DFT results

| crystal | symmetry | case | theory | remark | surface energy γ [J/m^2] |
|---|---|---|---|---|---|
| hexagonal WOs₃Ir₃ (112̄0) surface | P6₃/m, #176 | - | r2SCAN | - | 3.7 |
| Ni4GeSi | P21/m | (210) surface, no spin | r2SCAN | - | 1.6 |
| orthorhombic Pt₃B (121) surface | P222₁, #17 | - | r2SCAN | - | 1.7 |
| Al3Mo8N16 | P2/m | (101) surface | r2SCAN | - | 1.5 |
| monoclinic Lu₄TaC₄ (100) surface | C2/m, #12 | - | r2SCAN | - | 1.2 |
| tetragonal RuAuAl₂ (102) surface | P4/mmm, #123 | - | r2SCAN | - | 1.5 |
| monoclinic ScMoGaGe₃ (110) surface | C2, #5 | - | r2SCAN | - | 1.1 |
| La3BN | Pnma | (100) surface | r2SCAN | - | 0.7 |
| tetragonal Zn₂PdO₃ (102) surface | P4₂/mmc, #131 | - | r2SCAN | may be polar | 1.4 |
| tetragonal Zn₂BeWN₄ (112) surface | I4̄, #82 | - | r2SCAN | - | 1.5 |
| monoclinic YMgSiO₄F (100) surface | C2/c, #15 | - | r2SCAN+rVV10 | - | 0.9 |
| cubic MgPdSe (311) surface | F4̄3m, #216 | - | r2SCAN | perhaps lowered by a distortion | 0.5 |
| trigonal CsTaWN₄ (0001) surface | P31m, #157 | - | r2SCAN+rVV10 | may be polar | 0.5 |
| hexagonal Hf₂GeB₂ (101̄0) surface | P6₃/mmc, #194 | - | r2SCAN | - | 2.4 |
| orthorhombic Mg₁₃Cd₄In₂Te₁₈ (010) surface | Pmm2, #25 | - | r2SCAN | - | 0.2 |
| rhombohedral Nb₇C₆ (022̄1) surface | R3̄, #148 | - | r2SCAN | - | 2.5 |
| monoclinic lanthanum niobate (LaNbO₄) | P2/c, #13 | (010) facet | r2SCAN+rVV10 | - | 0.8 |
| monoclinic Ru₂O₅ (100) surface | C2/c, #15 | - | r2SCAN | - | 1.1 |
| monoclinic Na₃AlO₃ (001) surface | C2/m, #12 | - | r2SCAN | perhaps lowered by a distortion | 0.7 |
| TaNbN2 | P63mc | (10-11) surface | r2SCAN | - | 2.7 |
| monoclinic Be₂Ge₂As₃P (201̄) surface | C2, #5 | - | r2SCAN | - | 1.0 |
| Y4GeS4 | C2/m | (31-2) surface | r2SCAN | - | 0.6 |
| tetragonal LiCu₃ (101) surface | I4/mmm, #139 | - | r2SCAN | - | 1.3 |
| cubic CaPdGe₃ (110) surface | Pm3̄n, #223 | - | r2SCAN | - | 0.7 |
| tetragonal ordered HfGa₀.₅Al₀.₅ (311) surface | P4/mmm, #123 | - | r2SCAN | - | 1.8 |
| Ba3Pt4Au11 | P-62m | (11-20) surface | r2SCAN | - | 1.0 |
| tetragonal Al₄SiC₄ (112) surface | I4̄2m, #121 | - | r2SCAN | may be polar | 1.9 |
| triclinic Ti₁₆Sn₃TeO₄₀ (100) surface | P1, #1 | - | r2SCAN | - | 1.0 |
| trigonal PdSn₄ (011̄2) surface | P3₁21, #152 | - | r2SCAN | - | 0.5 |
| rhombohedral LiCd₁₂Zn₃HTe₁₅ (314̄2) surface | R3m, #160 | - | r2SCAN | perhaps lowered by a distortion | 0.3 |
| orthorhombic Ta₅CN₄ (053) surface | Amm2, #38 | - | r2SCAN | - | 3.1 |
| monoclinic YNiZn₁₁ (010) surface | C2/m, #12 | no spin | r2SCAN | - | 1.3 |